[rev-vdW-DF2] bare monoclinic WO3(001), ordered monolayer of the phosphonic acid C10H6F17O3P (R-PO(OH)2 → RPO3H* + H*, R = 1H,1H,2H,2H-perfluorodecyl, H* on a surface anion), 1.84 molecules per nm², 1 per cell (remark: this kind of calculation missed its lab check; such tilts were far too large; protons moved, so the layer isn't quite the equation's product): polar angle of the tail axis measured from the substrate normal = 65 °
[rev-vdW-DF2] bare Mo(110) substrate, ordered monolayer of the phosphonic acid C6H7O3P (R-PO(OH)2 → RPO3H* + ½ H2, R = phenyl), molecular coverage 3.58 nm⁻², 1 per periodic cell (remark: this kind of calculation missed its lab check; such tilts were far too large): polar angle of the tail axis measured from the substrate normal = 41 °
[rev-vdW-DF2] bare W(110), ordered monolayer of the thiol C12H10S (R-SH → RS* + ½ H2, R = biphenyl-4-yl), 3.54 molecules per nm², 1 per cell (remark: this kind of calculation missed its lab check; such tilts were far too large): polar angle of the tail axis measured from the substrate normal = 42 °
[rev-vdW-DF2] bare monoclinic HfO2(001), ordered monolayer of the carboxylic acid C11H5F17O2 (R-COOH → RCOO* + H*, R = 1H,1H,2H,2H-perfluorodecyl, H* on a surface anion), 3.79 molecules per nm², 1 per cell (remark: this kind of calculation missed its lab check; such tilts were far too large; includes a rearrangement of the surface): polar angle of the tail axis measured from the substrate normal = 19 °
[rev-vdW-DF2] bare Ru(0001) substrate, ordered monolayer of the amine C4H11N (R-NH2 → RNH2*, R = butyl), molecular coverage 3.97 nm⁻², 1 per periodic cell (remark: this kind of calculation missed its lab check; such tilts were far too large): polar angle of the tail axis measured from the substrate normal = 58 °
[rev-vdW-DF2] bare (0001)-oriented α-Al₂O₃ substrate, ordered monolayer of the phosphonic acid C12H27O3P (R-PO(OH)2 → RPO3H* + H*, R = dodecyl, H* on a surface anion), molecular coverage 2.56 nm⁻², 1 per periodic cell (remark: this kind of calculation missed its lab check; such tilts were far too large; protons moved, so the layer isn't quite the equation's product; includes a rearrangement of the surface): polar angle of the tail axis measured from the substrate normal = 64 °
[rev-vdW-DF2] bare Cu(111), ordered monolayer of the thiol C12H26S (R-SH → RS* + ½ H2, R = dodecyl), 3.64 molecules per nm², 1 per cell (remark: this kind of calculation missed its lab check; without the metal adatoms that real thiolates bind; such tilts were far too large): polar angle of the tail axis measured from the substrate normal = 53 °